First-principles data

titanium disilicide (Cmcm, orthorhombic), I interstitial defect, energetically most favorable site, I dislodges Si and takes its place, 6 Ti and 9 Si around I, host Si moved off regular sites by r2SCAN meta-GGA -> minimum I-Ti distance 2.72 Å, minimum I-Si distance 2.83 Å, distance from I to the nearest ideal Si lattice site (vacant) 0.12 Å